Calculated properties

| Formula | System | Functional | Remark | Result |
|---|---|---|---|---|
| p(2×2) asymmetric-dimer model of clean Si(100) | one impact of a neutral 25 eV F atom, incidence: normal, impact parameters: 1.79 Å (first-layer Si) and 0.84 Å (Si, 1.4 Å deep), slab temperature: 0 K, depth origin: topmost host atom, positive downward | r²SCAN molecular dynamics | one trajectory, not a mean | kinetic energy of the projectile (at 0.6 fs) 26.00 eV; kinetic energy of the projectile (at 4.4 fs) 26.55 eV; kinetic energy of the projectile (at 8.2 fs) 27.48 eV; kinetic energy of the projectile (at 12 fs) 28.22 eV; kinetic energy of the projectile (at 15.7 fs) 27.54 eV; kinetic energy of the projectile (at 19.5 fs) 24.33 eV |
| α-cristobalite SiO2(101) with 4.9 F per nm² | one impact of a neutral 25 eV Ar atom, incident along the normal, on a line that passes 0.67 Å from F 0.9 Å above the top and 1.21 Å from Si 0.6 Å below the top, slab at 0 K, depths below the host's highest atom, negative above it | r²SCAN molecular dynamics | one trajectory, not a mean | kinetic energy of the projectile (at 1.2 fs) 25.00 eV; kinetic energy of the projectile (at 7.1 fs) 24.85 eV; kinetic energy of the projectile (at 13 fs) 23.23 eV; kinetic energy of the projectile (at 20.4 fs) 12.84 eV; kinetic energy of the projectile (at 31.6 fs) 7.28 eV; kinetic energy of the projectile (at 42.7 fs) 6.88 eV |